## Na2PdNiO4 (space group P2/m), spins up-up-down
mBEEF results
net moment: 0.08 μB/atom

## TiMnAu6 (space group C2/m)
r²SCAN+rVV10 results
net moment: 0.60 μB/atom

## Cr3GaC2 (space group P6_3/mmc, No. 194)
HSE results
net moment: 1.09 μB/atom

## FeGaAl (space group Pmmm, No. 47)
WC results
net moment: 0.00 μB/atom

## FeCN2 (space group P6_3/mmc, No. 194)
PBEsol+SOC results
remark: not the ground state
net moment: 0.98 μB/atom

## VMn2GaO6 (space group R3, No. 146)
HSE results
net moment: 1.00 μB/atom

## CoPt2 (space group Immm, No. 71), AFM ↑↓↑↓
vdW-DF2 results
net moment: 0.00 μB/atom

## KSmSe2 (space group R-3m, No. 166)
PBEsol+SOC results
net moment: 1.24 μB/atom

## Sr3FeRuO8 (space group R3m, No. 160)
r²SCAN results
remark: doubtful
net moment: 0.15 μB/atom

## ScHf2Fe9 (space group R-3m)
r²SCAN results
net moment: 1.46 μB/atom

## Ca2ScFe3O8 (space group Cm), on the lattice of Ca2ScIn3O8
r²SCAN results
net moment: 1.07 μB/atom

## Tl4MnPbF12 (space group R-3m, No. 166), under 6 GPa
HSE results
net moment: 0.17 μB/atom

## YFeCd5 (space group P4/mmm, No. 123), under biaxial strain of +0.8% in the (110) plane
HSE results
remark: not the ground state
net moment: 0.00 μB/atom

## RhCo7 (space group P-6m2, No. 187), under biaxial strain of +2.4% in the (11-20) plane
GGA-PBEsol results
net moment: 1.54 μB/atom

## Zn2GeVAs4 (space group I-42m), on the lattice of Zn2GeSiAs4
mBEEF results
net moment: 0.13 μB/atom

## CoNi7 (space group Fm-3m, No. 225)
r²SCAN+rVV10 results
net moment: 0.89 μB/atom

## Ti2TaV3C4 (space group P-3m1, No. 164)
mBEEF results
net moment: 0.26 μB/atom

## LaIrCoO6 (space group P312, No. 149)
GAM results
net moment: 0.33 μB/atom

## Sr2Mn3Sb2O2 (space group I4/mmm, No. 139), ↑↓↑↓ spin stacking of (100) planes
GGA-PBEsol results
net moment: 0.00 μB/atom

## HfMn2Ni9 (space group P4/mmm, No. 123)
r²SCAN results
net moment: 0.94 μB/atom

## La2FeTiSe6 (space group Fm-3m, No. 225)
r²SCAN results
remark: doubtful
net moment: 0.36 μB/atom

## Cs2MnBr4 (space group I4/mmm, No. 139)
HSE results
remark: not the ground state
net moment: 0.71 μB/atom

## FeSi5 (space group I4/mcm), on the lattice of FeGa5
HSE results
net moment: 0.39 μB/atom

## FeIr6Cu (space group P4/mmm, No. 123), -3.6% strain applied along the [110] axis
LAK results
net moment: 0.72 μB/atom